Calculated properties

- trigonal MoVS2Se2 (No. 156), pressure: 4 GPa: r2SCAN mean density of states in a window of roughly ±0.2 eV centred on EF 0.167 states/eV per atom, degree of spin polarisation around EF -60.35 %, max. atomic spin moment ms 0.973 Bohr magnetons
- orthorhombic SrCaRh4Sn4 (No. 65), ε = +3% along [001], all other strain components zero: HSE12s mean density of states in a window of roughly ±0.2 eV centred on EF 0.328 states/eV per atom, E(ε) − E(0) 9.399 meV atom⁻¹, uniaxial stress (+ tensile, − compressive) 4.282 GPa
- trigonal TaMoSSe3 (No. 156): LDA mean density of states in a window of roughly ±0.2 eV centred on EF 0.457 states/eV per atom
- hexagonal Nb4AlSiC2 (No. 187): HSE06 mean density of states in a window of roughly ±0.2 eV centred on EF 0.258 states/eV per atom
- W3MoAl2C2 (P3m1), on the lattice of Nb3MoAl2C2: TM mean density of states in a window of roughly ±0.2 eV centred on EF 0.674 states/eV per atom
- Ba2Au (P-3m1), +4.5% shear strain between [11-20] and [0001]: PBEsol mean density of states in a window of roughly ±0.2 eV centred on EF 0.780 states/eV per atom, Fermi-surface average of vF 4.365 10⁵ m/s, E(ε) − E(0) 1.274 meV atom⁻¹, τ_shear 0.197 GPa
- rhombohedral Hf2TiN2 (No. 166), constrained to the Hf2ZrN2 lattice: OFR2 mean density of states in a window of roughly ±0.2 eV centred on EF 0.486 states/eV per atom
- trigonal Hf3C2 (No. 164), constrained to the Sc3C2 lattice: HSE06 mean density of states in a window of roughly ±0.2 eV centred on EF 0.529 states/eV per atom
- B2 CaPd: LDA mean density of states in a window of roughly ±0.2 eV centred on EF 0.392 states/eV per atom
- tetragonal Si2CGe (No. 115), pressure: 7.5 GPa: PBEsol mean density of states in a window of roughly ±0.2 eV centred on EF 0.225 states/eV per atom, Fermi-surface average of vF 5.826 10⁵ m/s, intraband plasma frequency ωp (isotropic average) 4.059 eV, intraband plasma energy for polarisation parallel to the basal plane 4.512 eV, intraband plasma frequency ωp (E ∥ c) 2.954 eV, direction-averaged ρλ 19.61 10⁻¹⁶ Ω m²
- trigonal Zr2SSeTe2 (No. 156), pressure: 0.5 GPa: r2SCAN+D3(BJ) mean density of states in a window of roughly ±0.2 eV centred on EF 0.136 states/eV per atom
- Ti2IrSi2 (Immm): PBEsol mean density of states in a window of roughly ±0.2 eV centred on EF 0.790 states/eV per atom, isotropic shear modulus μ (Hill approximation) 98.49 GPa, Young's modulus (Voigt–Reuss–Hill average) 252.1 GPa, intraband plasma frequency ωp (isotropic average) 3.762 eV, direction-averaged ρλ 11.06 10⁻¹⁶ Ω m², Hill-averaged Poisson ratio 0.280
- trigonal Hf3NbAl2C2 (No. 156): r2SCAN+SOC mean density of states in a window of roughly ±0.2 eV centred on EF 0.318 states/eV per atom
- hexagonal aluminum diboride (No. 191): rSCAN mean density of states in a window of roughly ±0.2 eV centred on EF 0.116 states/eV per atom
- orthorhombic BaReN3 (No. 63): HSE06 mean density of states in a window of roughly ±0.2 eV centred on EF 0.251 states/eV per atom
- tetragonal CoPt2Cu (No. 123): LDA mean density of states in a window of roughly ±0.2 eV centred on EF 0.778 states/eV per atom, Fermi-surface average of vF 4.119 10⁵ m/s, degree of spin polarisation around EF -42.03 %, max. atomic spin moment ms 1.889 Bohr magnetons
- tetragonal VTa3 (No. 123), constrained to the VW3 lattice: PBEsol mean density of states in a window of roughly ±0.2 eV centred on EF 1.364 states/eV per atom, Fermi-surface average of vF 4.870 10⁵ m/s, intraband plasma frequency ωp (isotropic average) 9.032 eV, intraband plasma energy for polarisation parallel to the basal plane 8.973 eV, intraband plasma frequency ωp (E ∥ c) 9.150 eV, direction-averaged ρλ 3.790 10⁻¹⁶ Ω m²
- orthorhombic Ti2ZnGe3 (No. 38), +1% equibiaxial strain in (100): HSE06 mean density of states in a window of roughly ±0.2 eV centred on EF 0.391 states/eV per atom, E(ε) − E(0) 2.065 meV atom⁻¹, half-trace of the in-plane stress tensor (compression negative) 2.053 GPa
- ScTa3Zr2 (P-62m), on the lattice of ScHf3Zr2: r2SCAN mean density of states in a window of roughly ±0.2 eV centred on EF 1.208 states/eV per atom, intraband plasma frequency ωp (isotropic average) 3.143 eV, intraband plasma energy for polarisation parallel to the basal plane 2.837 eV, intraband plasma frequency ωp (E ∥ c) 3.679 eV, direction-averaged ρλ 13.72 10⁻¹⁶ Ω m², in-plane ρ0 × λ (⊥ c) 18.32 10⁻¹⁶ Ω m²
- hexagonal Sc2PBi (No. 194): HISS mean density of states in a window of roughly ±0.2 eV centred on EF 0.184 states/eV per atom
- hexagonal InLuZn (No. 189): PBEsol (remark: doubtful) mean density of states in a window of roughly ±0.2 eV centred on EF 0.366 states/eV per atom
- trigonal Cu2Al7 (No. 162), constrained to the Ag2Al7 lattice: HSE06 (remark: doubtful) mean density of states in a window of roughly ±0.2 eV centred on EF 0.293 states/eV per atom
- tetragonal Zr2MoAu (No. 123), +2.25% shear deformation between [100] and [001]: r2SCAN+SOC mean density of states in a window of roughly ±0.2 eV centred on EF 0.743 states/eV per atom, Fermi-surface average of vF 3.866 10⁵ m/s, E(ε) − E(0) 0.703 meV atom⁻¹, τ_shear 0.657 GPa
- CuAu (P-3m1): PBEsol mean density of states in a window of roughly ±0.2 eV centred on EF 0.314 states/eV per atom, Fermi-surface average of vF 10.61 10⁵ m/s, intraband plasma frequency ωp (isotropic average) 8.156 eV, intraband plasma energy for polarisation parallel to the basal plane 8.542 eV, intraband plasma frequency ωp (E ∥ c) 7.323 eV, direction-averaged ρλ 8.096 10⁻¹⁶ Ω m²
- rhombohedral PdPtNiSi3 (No. 160): SG4 mean density of states in a window of roughly ±0.2 eV centred on EF 0.353 states/eV per atom
- V7Cr (I4/mmm), +3% biaxial strain in the (001) plane: r2SCAN-L mean density of states in a window of roughly ±0.2 eV centred on EF 1.684 states/eV per atom, E(ε) − E(0) 18.52 meV atom⁻¹, half-trace of the in-plane stress tensor (compression negative) 6.873 GPa
- TiNb2MoN4 (P3m1): LDA mean density of states in a window of roughly ±0.2 eV centred on EF 0.443 states/eV per atom
- tetragonal BaLaCoO4 (No. 107): r2SCAN mean density of states in a window of roughly ±0.2 eV centred on EF 0.330 states/eV per atom, degree of spin polarisation around EF -47.30 %, max. atomic spin moment ms 2.333 Bohr magnetons
- Mg3ZnCd (Imm2), at 1 GPa: LDA mean density of states in a window of roughly ±0.2 eV centred on EF 0.308 states/eV per atom
- rhombohedral Co2Ag3 (No. 166): AM05 mean density of states in a window of roughly ±0.2 eV centred on EF 1.103 states/eV per atom, degree of spin polarisation around EF -73.69 %, max. atomic spin moment ms 1.817 Bohr magnetons
- NaIr2 (Fd-3m), on the lattice of NaPt2: PBEsol mean density of states in a window of roughly ±0.2 eV centred on EF 1.881 states/eV per atom, intraband plasma frequency ωp (isotropic average) 3.750 eV, direction-averaged ρλ 11.55 10⁻¹⁶ Ω m²
- monoclinic MoPt2S6 (No. 12): PBEsol+SOC mean density of states in a window of roughly ±0.2 eV centred on EF 0.333 states/eV per atom, max. atomic spin moment ms 1.281 Bohr magnetons, maximum magnitude of the site-projected orbital moment 0.066 Bohr magnetons